Computed values

Calculations on BiZn<sub>3</sub>I<sub>3</sub> (Pm, no. 6) with PBEsol+U yield a hole conductivity effective mass (directional harmonic mean) of 0.094 m_e.

With HSEsol, we obtain for Zn<sub>2</sub>SnRb<sub>2</sub>Te<sub>4</sub> (C2/m, no. 12) (remark: doubtful) a hole conductivity effective mass (directional harmonic mean) of 0.647 m_e.

Calculations on GaAuZr (F-43m, no. 216) with r²SCAN+rVV10 yield a hole conductivity effective mass (directional harmonic mean) of 0.557 m_e.

With AM05, we obtain for ordered YSc<sub>0.5</sub>In<sub>0.5</sub>N<sub>2</sub> (I4/mmm, no. 139) a hole conductivity effective mass (directional harmonic mean) of 0.252 m_e.

With r²SCAN, we obtain for ScGa2AlN4 (Amm2) a hole conductivity effective mass (directional harmonic mean) of 1.635 m_e.

Calculations on PbSrSb<sub>2</sub>O<sub>4</sub>Cl<sub>2</sub> (Amm2, no. 38) with TM (remark: doubtful) yield a hole conductivity effective mass (directional harmonic mean) of 2.776 m_e.

Calculations on MgZnCd2S2Se2 (Pm) with LDA yield a hole conductivity effective mass (directional harmonic mean) of 0.270 m_e and a ΔE<sub>mix</sub> vs. Pm MgCd<sub>3</sub>S<sub>2</sub>Se<sub>2</sub> and Pm MgZn<sub>3</sub>S<sub>2</sub>Se<sub>2</sub> of 12.49 meV/atom.

With r²SCAN, we obtain for TiSnPtSe6 (Cm) a hole conductivity effective mass (directional harmonic mean) of 0.444 m_e.

With HSE06+D3(BJ), we obtain for Se<sub>2</sub>PtS<sub>6</sub> (C2/m, no. 12) (remark: doubtful) a hole conductivity effective mass (directional harmonic mean) of 0.758 m_e.

With rMS-RPBEl, we obtain for CdNa<sub>4</sub>N<sub>2</sub> (R-3m, no. 166) (remark: doubtful) a hole conductivity effective mass (directional harmonic mean) of 2.544 m_e.

Calculations on FeNaO<sub>6</sub>Br (P312, no. 149) with LDA+U yield a hole conductivity effective mass (directional harmonic mean) of 1.804 m_e and a largest local magnetic moment (spin contribution) of 1.945 Bohr magnetons.

Calculations on OsNbLiSi (F-43m, no. 216) with SCAN yield a hole conductivity effective mass (directional harmonic mean) of 0.462 m_e.

Calculations on Sr2ZnO2Cl2 (I4/mmm) with r²SCAN+rVV10 yield a hole conductivity effective mass (directional harmonic mean) of 0.721 m_e.

Calculations on BeKSb (P6<sub>3</sub>/mmc, no. 194) with TASK yield a hole conductivity effective mass (directional harmonic mean) of 0.281 m_e.

With r²SCAN, we obtain for TiCu<sub>2</sub>Li<sub>2</sub>S<sub>4</sub> (I-42m, no. 121) a hole conductivity effective mass (directional harmonic mean) of 0.926 m_e.

With r²SCAN, we obtain for BiAg<sub>2</sub>NaCl<sub>6</sub> (R3, no. 146) (remark: doubtful) a hole conductivity effective mass (directional harmonic mean) of 1.835 m_e.

Calculations on ordered Mg<sub>0.75</sub>Zn<sub>0.25</sub>Cl<sub>2</sub> (C2, no. 5) with PBEsol (remark: doubtful) yield a hole conductivity effective mass (directional harmonic mean) of 2.068 m_e.

With LDA (VWN), we obtain for BeCsSb (P-6m2, no. 187) a hole conductivity effective mass (directional harmonic mean) of 0.309 m_e.

With PBEsol, we obtain for BeMgSi<sub>2</sub>P<sub>4</sub> (I-4, no. 82) a hole conductivity effective mass (directional harmonic mean) of 0.369 m_e, an isotropic shear modulus μ (Hill approximation) of 45.98 GPa, a Hill Young's modulus E<sub>H</sub> of 117.1 GPa, a second-order elastic constant C<sub>11</sub> of 129.0 GPa and a second-order elastic constant C<sub>12</sub> of 60.93 GPa.

Calculations on Ra<sub>4</sub>S<sub>3</sub>O (C2/m, no. 12) with r²SCAN yield a hole conductivity effective mass (directional harmonic mean) of 0.552 m_e, a maximum phonon frequency at Γ (simulation cell) of 269.5 1/cm and a ΔE<sub>mix</sub> vs. P63/mmc RaO and P63/mmc RaS of 87.97 meV/atom.

Calculations on ordered Mg<sub>0.75</sub>Cd<sub>0.25</sub>O (Cmmm, no. 65) with r²SCAN+D3(BJ)-ATM (remark: doubtful) yield a hole conductivity effective mass (directional harmonic mean) of 1.367 m_e.

With BLYP, we obtain for AuSbF<sub>6</sub> (R-3, no. 148) (remark: doubtful) a hole conductivity effective mass (directional harmonic mean) of 5.609 m_e.

With r²SCAN, we obtain for GaAl2B2N5 (Imm2) (remark: doubtful) a hole conductivity effective mass (directional harmonic mean) of 0.685 m_e.

Calculations on ordered MgGe<sub>0.5</sub>Si<sub>0.5</sub>N<sub>2</sub> (I-4, no. 82) with r²SCAN (remark: doubtful) yield a hole conductivity effective mass (directional harmonic mean) of 1.403 m_e.

With PBEsol, we obtain for CdAgKS<sub>2</sub> (P2/c, no. 13) a hole conductivity effective mass (directional harmonic mean) of 0.963 m_e, an isotropic shear modulus μ (Hill approximation) of 8.79 GPa, a Hill Young's modulus E<sub>H</sub> of 23.19 GPa, a Poisson's ratio ν<sub>H</sub> in the Hill approximation of 0.320 and an isotropic aggregate V<sub>P</sub> of 2.805 km s⁻¹.

Calculations on CsKBrI (R3m) with PBEsol yield a hole conductivity effective mass (directional harmonic mean) of 1.443 m_e, an isotropic shear modulus μ (Hill approximation) of 5.80 GPa, a Hill Young's modulus E<sub>H</sub> of 15.01 GPa, a second-order elastic constant C<sub>11</sub> of 18.84 GPa and a second-order elastic constant C<sub>12</sub> of 6.90 GPa.

With r²SCAN+D4, we obtain for ThCaIBr<sub>5</sub> (P1, no. 1) (remark: doubtful) a hole conductivity effective mass (directional harmonic mean) of 3.604 m_e.

With r²SCAN, we obtain for ordered Mg<sub>0.4</sub>Hg<sub>0.4</sub>Zn<sub>0.2</sub>S (R3m, no. 160) a hole conductivity effective mass (directional harmonic mean) of 0.393 m_e.

With PBEsol, we obtain for ordered Li<sub>3</sub>Sb<sub>0.5</sub>As<sub>0.5</sub> (P4/mmm, no. 123) (1 + 1 superlattice) a hole conductivity effective mass (directional harmonic mean) of 0.303 m_e, an isotropic shear modulus μ (Hill approximation) of 30.32 GPa, a Hill Young's modulus E<sub>H</sub> of 71.50 GPa, a Poisson's ratio ν<sub>H</sub> in the Hill approximation of 0.179, an isotropic aggregate V<sub>P</sub> of 4.973 km s⁻¹ and a polycrystalline transverse sound velocity of 3.110 km s⁻¹.

With mBEEF, we obtain for ZnPb<sub>2</sub>S<sub>3</sub> (Immm, no. 71) (remark: doubtful) a hole conductivity effective mass (directional harmonic mean) of 0.301 m_e.

With r²SCAN+rVV10, we obtain for Sr2MgSb2 (Cmc21) a hole conductivity effective mass (directional harmonic mean) of 0.336 m_e.

With r²SCAN, we obtain for AgZnPO<sub>4</sub> (silver zinc phosphate) (I-4, no. 82) (remark: doubtful) a hole conductivity effective mass (directional harmonic mean) of 4.244 m_e.